| Formula | Space group | System | Functional | Remark | Isotropic ²⁹Si hyperfine coupling a [MHz] | Axial ²⁹Si hyperfine coupling b (A∥ = a + 2b) [MHz] |
|---|---|---|---|---|---|---|
| Si (silicon) | - | nitrogen-carbon pair (N$_{\mathrm{Si}}$–C$_{\mathrm{Si}}$), charge 0, spin 1/2, about C3v symmetry, nucleus: Si with 4 Si at 2.35 to 2.38 Å, 3.38 Å from the atom with the most spin, mean of 3 alike | r²SCAN on HSE06 geometries | sensitive to the k-mesh; rough, as it's sensitive to the k-mesh; the isotropic part lacks core polarization | -33.6 | -6.83 |
| 4H-silicon carbide | P6$_{3}$mc | substitutional cobalt impurity at the silicon site (Co$_{\mathrm{Si}}$), 4H polytype, charge -2, spin 3/2, on the hexagonal site of Si, about C3v symmetry, nucleus: Si with 4 C at 1.83 to 1.90 Å, 3.07 Å from the atom with the most spin, mean of 3 alike | PBEsol on HSE06 geometries | the isotropic part lacks core polarization | -2.64 | -0.34 |
| β-silicon nitride | P6$_{3}$/m | hydrogen-magnesium pair (H$_{\mathrm{i}}$–Mg$_{\mathrm{Si}}$), charge 0, spin 1/2, about Cs symmetry, nucleus: Si with 4 N at 1.74 Å, 3.3 Å from the atom with the most spin, mean of 2 alike | hybrid DFT (HSE06) | the isotropic part lacks core polarization | 3.86 | -0.48 |
| alpha-quartz silicon dioxide | - | fluorine-fluorine pair (F$_{\mathrm{i}}$–F$_{\mathrm{i}}$), charge -1, spin 1/2, about C1 symmetry, nucleus: Si with 2 F at 1.66 to 1.70 Å and 4 O at 1.68 to 1.85 Å, 1.85 Å from the atom with the most spin | r²SCAN on HSE06 geometries | this charge is never the stable one; HSE06, which gave the structure, may spread the hole too far; the isotropic part lacks core polarization | 17.5 | 0.18 |
| monoclinic hafnium dioxide | - | substitutional silicon impurity at the hafnium site (Si$_{\mathrm{Hf}}$), charge -1, spin 1/2, about C1 symmetry, nucleus: Si with 3 O at 1.67 to 1.70 Å, part of the defect and with the most spin | DD-PBE0 on HSE06 geometries | the isotropic part lacks core polarization | -1742 | -59.9 |
| zinc blende SiGe | - | silicon–germanium divacancy (V$_{\mathrm{Si}}$–V$_{\mathrm{Ge}}$), an ordered alloy, charge +1, spin 1/2, about Cs symmetry, nucleus: Si with 4 Ge at 2.40 to 2.41 Å, 3.92 Å from the atom with the most spin | PBEsol on HSE06 geometries | the isotropic part lacks core polarization | -20.2 | -3.74 |